Computed values

r²SCAN with HSE06 band edges run on barium lanthanum zinc oxide (BaLa2ZnO5) in I4/mcm, La-on-Zn antisite defect (LaZn), Δμ at the growth limit of lowest defect ΔHf (remark: further charges may be stable) finished: midgap formation energy = 2.46 eV
HSE06 hybrid DFT run on HfO2 (hafnia) in Pca21, Si–Mg defect pair (SiHf–MgHf) finished: (3-/2-) CTL above the VBM = 5.14 eV, (3-/2-) CTL below the CBM = 0.94 eV
r2SCAN meta-GGA run on tantalum chromium phosphide (TaCrP) in Pnma, (001) surface, Ta termination above P finished: mean of the two principal surface stresses (tension positive) = 2.0 N/m
r2SCAN meta-GGA run on full-Heusler Pd2YSb(111) slab, half a plane of Sb termination above Pd finished: surface formation energy = 1.04 J/m2
r²SCAN with HSE06 band edges run on AgBi4F13 in I-4, Bi on Ag's site, in the growth that favours it most (remark: further charges may be stable) finished: midgap formation energy = 1.99 eV
r2SCAN meta-GGA run on wurtzite aluminum nitride in P63mc, neutral N-site vacancy (VN), N-rich limit finished: defect formation enthalpy ΔHf = 6.65 eV
HSE06 hybrid DFT run on C (carbon), Mg hopping between interstitial positions, diamond-cubic, +2 charge state finished: Em (3D) = 2.12 eV
r²SCAN+rVV10 run on Cu2TeBr8 in C2/m finished: closest Cu–Br contact distance = 2.33 Å, closest Te–Br contact distance = 2.70 Å
r2SCAN meta-GGA run on cubic yttria in Ia-3, vacancy–Ca defect pair (VY–CaY) (remark: Ca_Y–v_Y(-4) may not be converged) finished: (4-/3-) CTL above the VBM = 1.49 eV
r2SCAN meta-GGA run on Li3Al2 in R-3m, (01-12) surface, ending in half a plane of Li over Li and Al finished: mean of the two principal surface stresses (tension positive) = 0.3 N/m
r²SCAN with HSE06 band edges run on Mg5B3O9F in Pnma, F-site S (SF) (remark: further charges may be stable) finished: number of unpaired electrons in the +3 charge state = 0.00, number of unpaired electrons in the +2 charge state = 1, number of unpaired electrons in the +1 charge state = 0.00, number of unpaired electrons in the 0 charge state = 1, number of unpaired electrons in the -1 charge state = 0.00
r²SCAN+rVV10 run on Ni(O2)2F2 in Pca21, (110) surface, ending in O over O and O finished: Δz of surface O (positive away from the slab center) = 0.01 Å
HSE06 hybrid DFT run on sapphire (aluminum oxide), Y–N defect pair (YAl–NO) (remark: N_O–Y_Al(+4) may not be converged; the host may rearrange around N_O–Y_Al(+4); N_O(+4) may not be converged) finished: pairing energy for Fermi level at the valence band maximum (positive if bound) = 0.65 eV
r²SCAN+rVV10 with HSE06 band edges run on C20H10BF2N3S4 in P-1, H-site vacancy (VH), Wyckoff position 2i (0.34, 0.01, 0.49), chemical potentials set by the decomposition products finished: formation energy (charge 0, Fermi level at VBM) = 2.26 eV, formation energy (charge -1, Fermi level at VBM) = 3.93 eV
r²SCAN+rVV10 with HSE06 band edges run on SiAs4Se8 in F-43m, interstitial Si, in the growth that favours it most (remark: further charges may be stable) finished: formation energy (charge +4, Fermi level at VBM) = 0.42 eV, formation energy (charge +3, Fermi level at VBM) = 0.90 eV, formation energy (charge +2, Fermi level at VBM) = 1.25 eV, formation energy (charge +1, Fermi level at VBM) = 2.27 eV, formation energy (charge 0, Fermi level at VBM) = 3.30 eV
r²SCAN+U+rVV10 run on MnGeCl4 in C2/m finished: closest Mn–Cl contact distance = 2.55 Å, closest Ge–Cl contact distance = 2.66 Å
r2SCAN meta-GGA run on cerium molybdenum carbide (Ce2Mo2C3) in C2/m, (31-1) surface, Mo termination above Ce2C3 finished: Δz of surface Mo (positive away from the slab center) = -0.24 Å
r²SCAN with HSE06 band edges run on Ta-Pt-Ga compound TaPtGa in F-43m, Ga-site B (BGa), Δμ at the growth limit of lowest defect ΔHf finished: formation energy (charge 0, Fermi level at VBM) = 3.03 eV
HSE06 hybrid DFT run on Cu2La2O2TeS in P4mm, O-site vacancy (VO) (remark: further charges may be stable) finished: (+/2+) CTL above the VBM = 0.57 eV, (+/2+) CTL below the CBM = 1.73 eV, (0/+) CTL above the VBM = 1.54 eV, (0/+) CTL below the CBM = 0.77 eV
r²SCAN+rVV10 run on C6O10N10F2 in P21/c, neutral F vacancy, F-rich finished: defect formation energy without geometry optimisation = 4.25 eV, ΔM_tot = 1 μ_B
r2SCAN meta-GGA run on barium fluoride (Ba2F5) in Ibam, (110) surface, F termination above Ba finished: local magnetic moment of the topmost F atoms = 0.01 μ_B
r²SCAN with HSE06 band edges run on Hf3TiO8 in P-1, interstitial H finished: number of unpaired electrons in the +1 charge state = 0.00, number of unpaired electrons in the 0 charge state = 1, number of unpaired electrons in the -1 charge state = 0.00
PBE0 run on BN in F-43m, Be on B's site next to C on B's site finished: pairing energy for (Be_B–C_B) (q = 0) formed from Be_B (q = -1) + C_B (q = +1) (positive if bound) = 0.82 eV, pairing energy for (Be_B–C_B) (q = -2) formed from Be_B (q = -1) + C_B (q = -1) (positive if bound) = -0.20 eV
r2SCAN meta-GGA run on Zr-Co-Zn compound ZrCo4Zn in F-43m, (111) surface, half a plane of Zn termination above 3 Co finished: work function = 4.46 eV